Simulation summary

| Compound | Case | Theory | Remark | Result |
|---|---|---|---|---|
| the reaction CoO(Me-amd)* → Co(Me-amd)* + O* on Co(0001) | Me-amd: N,N'-dimethylacetamidinate | harmonic transition-state theory on r2SCAN+rVV10//rev-vdW-DF2 | the same calculation in rev-vdW-DF2 missed its lab check on barriers; its magnetic state may differ from rev-vdW-DF2's | log10 of the forward rate constant in s⁻¹ at 200 °C 0.1; log10 of the forward rate constant in s⁻¹ at 300 °C 2.2; log10 of the forward rate constant in s⁻¹ at 400 °C 3.7; log10 of the reverse rate constant in s⁻¹ at 300 °C, per site at unit coverages 5.5 |
| elementary step CH3C(O)NCH2* + * → CH3C(O)NCH* + H* on Ru(0001) | - | harmonic transition-state theory on rev-vdW-DF2 | this method missed its lab check on barriers | log10 of the forward rate constant in s⁻¹ at 200 °C 9.2; log10 of the forward rate constant in s⁻¹ at 300 °C 9.9; log10 of the forward rate constant in s⁻¹ at 400 °C 10.4; log10 of the reverse rate constant in s⁻¹ at 300 °C, per site at unit coverages 8.5; log10 of the reactive sticking coefficient at 300 °C 0.0 |